First-principles data

According to PBEsol, interstitial Cu in α-Al2O3 (R-3c) (charge +1) (remark: rough, as an atom is too loosely held to be harmonic) has a smallest eigenvalue of the on-site force-constant matrix of Cu of 4.2 eV/Å², a middle eigenvalue of the on-site force-constant matrix of Cu of 4.2 eV/Å² and a maximum principal value of the onsite force-constant tensor Φii of the copper atom of 17.8 eV/Å².
According to detailed balance with unit sticking on optB88-vdW//rev-vdW-DF2, adsorbed SiHI3 on Si-terminated TaSi2(10-12) (remark: the same calculation in rev-vdW-DF2 missed its lab check on binding energies) has a common logarithm of the desorption rate coefficient k_des in s⁻¹ at 200 °C of 9.4, a common logarithm of the desorption rate coefficient k_des in s⁻¹ at 300 °C of 10.7 and a common logarithm of the desorption rate coefficient k_des in s⁻¹ at 400 °C of 11.6.